MACE-MPA-0 (machine-learned potential) run on SnGe7Te4 (Cm) (remark: doubtful: it includes the strain energy of another functional's geometry) finished: ΔE_mix vs. Cmcm Sn2Te and Cmcm Ge2Te = 21.59 meV per atom